Computed values

compound, symmetry, method, result
Nb6RuZn, Pm-3, r2SCAN meta-GGA, principal component of the electric field gradient at the niobium site 12.0 ×10²¹ V/m²; asymmetry parameter of the electric field gradient at Nb 0.71; magnitude of the Nb quadrupole coupling constant 92.9 MHz; highest-frequency Nb NQR line 14.8 MHz; principal component of the electric field gradient at the ruthenium site 0.00 ×10²¹ V/m²; principal component of the electric field gradient at the zinc site 0.00 ×10²¹ V/m²
SrOsF6, P-1, r2SCAN meta-GGA, principal component of the electric field gradient at the strontium site 3.91 ×10²¹ V/m²; asymmetry parameter of the electric field gradient at Sr 0.13; magnitude of the Sr quadrupole coupling constant 28.8 MHz; highest-frequency Sr NQR line 4.80 MHz
tetragonal F1 Na5 O16 Si4 Tb4, I-4, r2SCAN meta-GGA, principal component of the electric field gradient at the silicon site 1.19 ×10²¹ V/m²; asymmetry parameter of the electric field gradient at Si 0.26; principal component of the electric field gradient at the fluorine site -4.02 ×10²¹ V/m²; asymmetry parameter of the electric field gradient at F 0.00
monoclinic Ag1 Al1 Ba2 Zn6, C2/m, r2SCAN meta-GGA, principal component of the electric field gradient at the barium site -5.31 ×10²¹ V/m²; asymmetry parameter of the electric field gradient at Ba 0.02; magnitude of the Ba quadrupole coupling constant 30.3 MHz; highest-frequency Ba NQR line 15.1 MHz; principal component of the electric field gradient at the silver site -4.47 ×10²¹ V/m²; asymmetry parameter of the electric field gradient at Ag 0.97